clean GaAs(110) slab, surface Ga atom (bonded to 3 As, and to N of the adsorbate; 0.1 Å below the adsorbate-free surface's top heavy atom) beside the adsorbed product of the step SiMe3(NMe2) → SiMe3* + NMe2*, at a coverage of 0.74/nm² | r²SCAN+rVV10 (remark: the product may have lower forms) | distance from Ga to its nearest bonded As neighbour 2.44 Å | length of the longest gallium–arsenic bond 2.54 Å | Ga–N bond length to the adsorbate 1.87 Å